Simulation summary

GGA-PBE run on intermetallic TiWAl2Co2 in Imm2, superlattice, 1/1 stacking finished: mean distance from Al to its 6 nearest neighbours = 2.427 Å